[PBEsol+D3] Cd2SSe (space group P4/mmm), +0.8% uniaxial strain along [001]: softest optical mode frequency at q = 0 (negative if unstable) = 44.76 cm⁻¹